First-principles data

H (interstitial) at the C54-TiSi2 (131) twin GB, solute density 2.74 per nm², axis labels chosen so that a < b < c by r²SCAN => shortest H-Ti distance 1.88 Å, shortest H-Si distance 2.05 Å, Bader charge of the H solute -0.54 e, expansion normal to the boundary, relative to the clean one 0.06 Å